Calculated properties

beta-SiC, Zn at the Si position, neutral, 2 unpaired electrons, 1e20 defects/cm³, 300 K, relaxation-time approximation by HSE06 (partly with r²SCAN force constants) + T-matrix and Boltzmann transport (remark: the same calculation in r2SCAN missed its lab check; leaves out scattering by the defect's spin or reorientation; may not be converged in the phonon mesh; rough, as its spin state depends on the k-points) => phonon frequency (below which 50% of the heat is carried) 2.0 THz, phonon mean free path (below which 50% of the heat is carried) 2000 nm
zinc-blende BP in F-43m, vacancy on B's site, charge -3, no free-carrier scattering, 1e20 defects/cm³, 300 K, relaxation-time approximation by HSE06 (partly with r²SCAN force constants) + T-matrix and Boltzmann transport (remark: the same calculation in r2SCAN missed its lab check on dopants that give free carriers; from a small supercell, whose images affect the defect strongly; a lower structure may have been missed; this charge state may not be the stable one) => phonon frequency (below which 50% of the heat is carried) 3.1 THz, phonon mean free path (below which 50% of the heat is carried) 950 nm
C in Fd-3m, substitutional Sn impurity, neutral, 1e20 defects/cm³, 300 K, relaxation-time approximation by r²SCAN + T-matrix and Boltzmann transport (remark: this method missed its lab check) => phonon frequency (below which 50% of the heat is carried) 13 THz, phonon mean free path (below which 50% of the heat is carried) 120 nm
alpha-Ga2O3 in R-3c, vacancy on O's site, neutral, 1e20 defects/cm³, 300 K, relaxation-time approximation by r²SCAN + T-matrix and Boltzmann transport (remark: this method missed its lab check; may not be converged in the phonon mesh; the change in the bonds probably reaches beyond the atoms calculated; a lower structure may have been missed; this charge state may not be the stable one) => phonon frequency (below which 50% of the heat is carried) 2.6 THz, phonon mean free path (below which 50% of the heat is carried) 50 nm
zinc-blende GaP, O at the P position, charge +1, no free-carrier scattering, 1e20 defects/cm³, 300 K, relaxation-time approximation by r²SCAN + T-matrix and Boltzmann transport (remark: this method missed its lab check on dopants that give free carriers; the defect's scattering is probably a little low) => phonon frequency (below which 50% of the heat is carried) 1.7 THz, phonon mean free path (below which 50% of the heat is carried) 110 nm
diamond cubic Si in Fd-3m, interstitial Mo, neutral, 1e20 defects/cm³, 300 K, relaxation-time approximation by HSE06 (partly with r²SCAN force constants) + T-matrix and Boltzmann transport (remark: the same calculation in r2SCAN missed its lab check; from a small supercell, whose images affect the defect strongly) => phonon frequency (below which 50% of the heat is carried) 1.4 THz, phonon mean free path (below which 50% of the heat is carried) 1600 nm
ZB GaAs, Li at the Ga position, charge -2, no free-carrier scattering, 1e20 defects/cm³, 300 K, relaxation-time approximation by PBEsol (partly with r²SCAN force constants) + T-matrix and Boltzmann transport (remark: the same calculation in r2SCAN missed its lab check on dopants that give free carriers; the defect's scattering is probably a little low; the change in the bonds probably reaches beyond the atoms calculated; from a small supercell, whose images affect the defect strongly) => phonon frequency (below which 50% of the heat is carried) 1.2 THz, phonon mean free path (below which 50% of the heat is carried) 240 nm
β-Si3N4, Hf at the Si position, neutral, 1e20 defects/cm³, 300 K, relaxation-time approximation by r²SCAN + T-matrix and Boltzmann transport (remark: this method missed its lab check; this method makes the pure crystal's conductivity far too high) => phonon frequency (below which 50% of the heat is carried) 5.7 THz, phonon mean free path (below which 50% of the heat is carried) 37 nm